Calculated properties

reduced-density amorphous InGaZnO4 (ρ = 5.53 g cm⁻³), O atom (bonded to 2 Ga and 1 Zn; 2.42 Å from the defect) at an O vacancy (charge 0; the missing O was bonded to 1 Ga and 2 Zn; nearest metals Ga at 1.4 Å, Zn at 1.8 Å, Ga at 2.9 Å, Zn at 3.1 Å and Ga at 3.8 Å) by HSE06 on r2SCAN geometries (remark: such values missed their lab check; a learned potential made the glass) => ¹⁷O quadrupole coupling C_Q (eQV_zz/h) 4.38 MHz